Calculated properties

crystal, symmetry, method, net magnetic moment [μB/atom]
tetragonal trirutile CrTa2O6, -, r2SCAN, 0.00
La16Ni8O33, "I-4, no. 82", r2SCAN+U, 0.25
CrMoTe4, "P1, no. 1", r2SCAN+rVV10, 0.02
VMo2O6, "P42/mnm, no. 136", r2SCAN, 0.00
IrF4 (iridium tetrafluoride), "Fdd2, no. 43", r2SCAN, 0.20
MnOs2F12, "P-1, no. 2", r2SCAN+U+rVV10, 0.00
UNi4In, "F-43m, no. 216", r2SCAN, 0.07
BaCu(PO4)F, P212121, r2SCAN, 0.12